DFT results

Formula  Space group  Case  Method  Result
Sc3NiAl5  P-62m  (10-10) surface, 5.8 Å film  DFT-LDA  electron work function 3.7 eV
WSi₅C₅N  P1  middle pair  r²SCAN-L  DOS within ~0.4 eV of E_F 0.425 states/eV per atom
TiCoSi  P6̄2m  magnesium on the titanium site (Mg_Ti), 16.7% Mg  AM05  DOS within ~0.4 eV of E_F 0.663 states/eV per atom
CaRuPtSi₂  I4̄m2  neutral ruthenium-on-platinum antisite (Ru_Pt), 25-atom cell, from the pure elements  GGA-PBEsol  energy of formation 0.7 eV